HgCd$_3$In$_5$Ga$_3$S$_{16}$ (R3m) by DFT (r2SCAN) -> magnetic moment 0.00 μB per atom
CuAl2-type diiron boride, dilute solid solution of copper by DFT (r2SCAN) -> enthalpy of solution of Cu 0.69 eV, enthalpy of dissolution per Cu atom at saturation 0.69 eV, Cu-induced volume change per dopant atom 0.1 Å^3, excess of the dissolution enthalpy at saturation over its element-referenced value 0.00 eV
Pd$_9$Zn$_8$Si$_2$ (P4/mmm) by DFT (r2SCAN) -> mass density 9.48 g/cm^3, energy relative to competing phases 25 meV atom⁻¹, crystal binding energy relative to isolated atoms 3.58 eV per atom, D(E$_F$) 0.26 per eV per atom
Tm$_3$Bi$_{13}$O$_{24}$ (P1) by hybrid DFT (HSE06) (remark: 4f levels left out) -> theoretical minimum direct band gap 3.44 eV